With r²SCAN, we obtain for Mn segregated to a substitutional site at the Σ5 (210)[001] STGB in fcc Cu (coverage of 1 Mn per 0.14 nm² of grain boundary, loaded in tension perpendicular to the boundary at 0 K without Poisson contraction, 30-site bicrystal supercell with a smallest lateral dimension of 3.6 Å and boundaries separated by 12 Å, strain referenced to the pristine bicrystal's length) (remark: not fully relaxed) a r_void (largest void, to the closest nucleus) at 21% applied strain of 2.6 Å and a peak sideways sliding between neighbouring atoms at ε = 21% of 1.5 Å.